Simulation summary

In<sub>3</sub>Ir<sub>2</sub>Sc<sub>3</sub>(10-10) surface in P-62m, #189, 6.4 Å film by r2SCAN+D3(BJ)-ATM+SOC → near-Fermi-level density of states (DOS, window half-width ≈ 0.2 eV) 0.755 states/eV per atom
Pb<sub>2</sub>AcNaSe<sub>3</sub>S in Imm2, #44 by HSE06 → heat of formation -1.27 eV/atom
Ga<sub>3</sub>AlP<sub>2</sub>As<sub>2</sub> in I4/mmm, #139 by PBEsol (remark: doubtful: the cell and its end members may not have kept one structure) → mixing enthalpy with respect to P4/mmm Al<sub>2</sub>PAs and P4/mmm Ga<sub>2</sub>PAs 9.024 meV atom⁻¹
SnCdSe2 in P4/mmm, (110) surface, 8.7 Å film by PBEsol → surface formation energy 0.31 J m⁻²
ZrS(100) surface in P4/nmm, #129, 5.4 Å film by HSE03 → calculated energy band gap 0.00 eV; vs measured: bulk ZrS (NaCl type, Fm-3m): band gap = 0 eV (a metal, no gap)
Al<sub>2</sub>PdPt<sub>2</sub>MnTi<sub>2</sub> in P-4m2, #115, neutral Pt antisite on the Pd site, 32-atom cell, from the pure elements by PBEsol → energy of formation -0.26 eV
TiHf<sub>2</sub>Se<sub>4</sub>Te<sub>2</sub> in C2/m, #12 by HSE06+D3(BJ) → calculated energy band gap 0.00 eV
Fe6Co2PdNi3 in P2/m, neutral Ni-on-Fe antisite (next to 3 Co, 4 Fe, 3 Ni and 2 Pd), 24-atom cell, from the pure elements by r²SCAN (remark: doubtful: it includes the strain energy of another functional's geometry) → energy of formation -0.22 eV
Sn<sub>8</sub>AgPd<sub>2</sub>(100) surface in C2/m, #12, 8.2 Å film by r²SCAN → surface formation energy 0.59 J m⁻²
NbSeO<sub>5</sub> in P1, #1, neutral interstitial Ar, 28-atom cell by r²SCAN → calculated largest E<sub>g</sub> near the Fermi energy 2.867 eV, calculated energy gap between occupied and unoccupied states 2.867 eV
Rh<sub>5</sub>Ta<sub>4</sub>Mg in P4/mmm, #123, neutral Ta vacancy (site 2 of 2), 40-atom cell by TM → near-Fermi-level density of states (DOS, window half-width ≈ 0.4 eV) 0.745 states/eV per atom
KRbSe<sub>5</sub>(010) surface in Cm, #8, 12.6 Å film by HSE06 → calculated energy band gap 1.62 eV
Bi<sub>5</sub>Sn<sub>2</sub>Sr<sub>4</sub> in P2/m, #10 by MS0 (remark: doubtful: it includes the strain energy of another functional's geometry) → heat of formation -0.64 eV/atom
InPd<sub>4</sub>Sr in F-43m, #216 by WC → near-Fermi-level density of states (DOS, window half-width ≈ 0.4 eV) 0.451 states/eV per atom
ordered LiBr<sub>0.5</sub>I<sub>0.5</sub>(110) surface in I-42d, #122, 4.3 Å film by HSE06 → calculated lowest direct band-gap energy E<sub>dir</sub> 5.917 eV
Nb<sub>2</sub>Li<sub>2</sub>Se<sub>3</sub>S in P3m1, #156 by PBEsol → directional harmonic mean hole mass ⟨1/m<sub>h</sub>*⟩⁻¹ 0.654 m0, G<sub>VRH</sub> 53.34 GPa, polycrystalline Young's modulus (Hill) 129.7 GPa, C11 171.7 GPa, C12 44.25 GPa
Zn<sub>2</sub>PdY<sub>3</sub> in P4/mmm, #123 by MACE-MPA-0 (machine-learned potential) (remark: without LO-TO splitting) → highest optical phonon frequency at Γ 132 cm-1
GaLaSe<sub>2</sub>(110) surface in Pmc2<sub>1</sub>, #26, 10.2 Å film by HSE06 → surface formation energy 0.64 J m⁻²
SrPdF6 in R-3m by PBEsol (remark: doubtful) → electron band mass 1.44 m0
Y2CuGeBi in P63/mmc, neutral Cu vacancy, 30-atom cell by r²SCAN → near-Fermi-level density of states (DOS, window half-width ≈ 0.4 eV) 0.195 states/eV per atom
VSe2 in P-6m2, sheet, 3 layers by LDA → near-Fermi-level density of states (DOS, window half-width ≈ 0.2 eV) 0.672 states/eV per atom, spin polarisation in the vicinity of the Fermi level -16.45 %, maximum local spin moment 0.718 μ_B
Rb6Tl3AsP2 in C2 by PBEsol → heat of formation -0.22 eV/atom
Ag<sub>2</sub>Au<sub>3</sub> in I4/mmm, #139, neutral Ag self-interstitial, 25-atom cell by r²SCAN → maximum atomic displacement in the host lattice 1.161 Å
Ni<sub>2</sub>Fe<sub>3</sub>Mn<sub>2</sub>(100) surface in C2/m, #12, 14.8 Å film by MEAM (force field) (remark: not the ground state) → surface formation energy 1.94 J m⁻²